{"compound": "molybdenum disulfide", "system": "sheet, parallel-stacked bilayer with S in the hollow position", "method": "LDA", "remark": "doubtful", "electron affinity [eV]": 4.4}
{"compound": "SeTeW", "system": "sheet, parallel-stacked bilayer with Se in the hollow position", "method": "RPBE", "remark": "doubtful", "electron affinity [eV]": 3.0}
{"compound": "cadmium bromide", "system": "sheet", "method": "LDA", "electron affinity [eV]": 4.0}
{"compound": "BiSbSe3", "system": "sheet, 2L, parallel, top-layer Se over bottom-layer Sb", "method": "MS2", "remark": "doubtful", "electron affinity [eV]": 4.9}
{"compound": "SnSb2Se2Te2", "system": "sheet", "method": "LDA", "remark": "doubtful", "electron affinity [eV]": 4.9}
{"compound": "InGaSe2", "system": "sheet, two layers, turned 180°, Se over In", "method": "HSEsol", "remark": "doubtful", "electron affinity [eV]": 4.5}
{"compound": "cadmium fluoride", "system": "sheet, bilayer, 180° twist, F on top of Cd", "method": "HSEsol", "remark": "doubtful", "electron affinity [eV]": 4.9}
{"compound": "ClCrP", "system": "sheet", "method": "r²SCAN+rVV10", "remark": "doubtful", "electron affinity [eV]": 5.6}
{"compound": "zirconium disulfide", "system": "sheet, 180°-twisted bilayer, S-on-S stacking", "method": "LDA", "electron affinity [eV]": 5.7}
{"compound": "tin disulfide", "system": "sheet, 2L, parallel orientation, S eclipsing S", "method": "r²SCAN+rVV10", "electron affinity [eV]": 5.3}
{"compound": "indium monotelluride", "system": "sheet, 180°-twisted bilayer, Te-on-Te stacking", "method": "RPBE+D3(BJ)", "electron affinity [eV]": 3.8}
{"compound": "InGaSeTe", "system": "sheet, two layers, turned 180°, Se over In", "method": "r²SCAN+D3(BJ)", "remark": "doubtful", "electron affinity [eV]": 4.5}